Simulation summary

According to r²SCAN+rVV10, a tetragonal NbAs(103)/hexagonal WC(10-10) junction has a work of separation of 2.43 J/m², a shortest distance across of 1.91 Å and a contact potential of -0.554 eV. According to r²SCAN+rVV10, a cubic MgPd(100)/tetragonal Sr3Ti2O7(001) junction (remark: this method failed a lab check: work of separation) has a work of separation of 1.04 J/m².